Calculated properties

crystal  symmetry  case  theory  remark  result
Mg3MnO4  Cmmm  -  HSE06  not the ground state  calculated energy gap 3.48 eV
Co4NiCu3  R-3m  7.5 GPa  r2SCAN  -  total magnetic moment per atom 0.95 Bohr magnetons per atom
Ga4TaNb3O16  C2  -3.6% [001] uniaxial strain  HSE06  -  volume 10.4 A^3/atom
ordered Mn8Sn0.5Ge0.5  C2/m  +2.4% [010] uniaxial strain  r2SCAN  -  strain energy 4.584 meV atom⁻¹; applied uniaxial stress (σ > 0 for tension) 5.377 GPa